## Pu2Ni2In (P4/mbm, No. 127), (100) surface plane, slab thickness = 10.6 Å
DFT-PBEsol results
remark: not the ground state; doubtful
near-Fermi-level density of states (DOS, window half-width ≈ 0.2 eV): 3.386 states/eV per atom
DOS spin polarization near E_F: 82.55 %

## GdCuGa3 (I4mm, No. 107), (100) surface plane, slab thickness = 8.2 Å
PBEsol+U results
near-Fermi-level density of states (DOS, window half-width ≈ 0.2 eV): 0.525 states/eV per atom
DOS spin polarization near E_F: -9.96 %
maximum local spin moment: 6.955 μ_B

## Au3Sn2Ge2 (C2/m, No. 12)
DFT-r2SCAN results
near-Fermi-level density of states (DOS, window half-width ≈ 0.2 eV): 0.317 states/eV per atom

## Sc3In2Se6 (C2/m, No. 12), (010) surface plane, slab thickness = 17.3 Å
HSEsol results
near-Fermi-level density of states (DOS, window half-width ≈ 0.2 eV): 0.233 states/eV per atom

## La5AgIn4 (P4/mmm, No. 123)
r2SCAN+SOC results
near-Fermi-level density of states (DOS, window half-width ≈ 0.2 eV): 0.767 states/eV per atom

## BaCaZn (C2/m), (010) surface, 4.4 Å film
DFT-HSE06 results
near-Fermi-level density of states (DOS, window half-width ≈ 0.2 eV): 1.197 states/eV per atom

## NbMo2 (P-3m1, No. 164), (10-10) surface plane, slab thickness = 3.9 Å
DFT (LDA) results
remark: doubtful
near-Fermi-level density of states (DOS, window half-width ≈ 0.2 eV): 1.108 states/eV per atom

## Fe10Si (C2/m, No. 12), (100) surface plane, slab thickness = 5.0 Å
DFT-HSE06 results
near-Fermi-level density of states (DOS, window half-width ≈ 0.2 eV): 0.306 states/eV per atom
DOS spin polarization near E_F: -6.67 %
maximum local spin moment: 3.263 μ_B

## CoWP2 (P63/mmc), (11-20) surface, 8.2 Å film
DFT (LDA) results
near-Fermi-level density of states (DOS, window half-width ≈ 0.2 eV): 0.662 states/eV per atom

## La2Ru2Ga2C, slab model of the (100) surface, thickness: approx. 13 Å, indexing: ordered cell, substitution: In for outermost Ga
DFT-PBEsol results
near-Fermi-level density of states (DOS, window half-width ≈ 0.2 eV): 0.632 states/eV per atom

## V5MnRu4 (P4/mmm), (110) surface, 8.3 Å film
DFT-PBEsol results
near-Fermi-level density of states (DOS, window half-width ≈ 0.2 eV): 0.939 states/eV per atom

## Nb3Ag2 (I4/mmm), (110) surface, 9.5 Å film
r2SCAN+D3(BJ) results
near-Fermi-level density of states (DOS, window half-width ≈ 0.2 eV): 0.651 states/eV per atom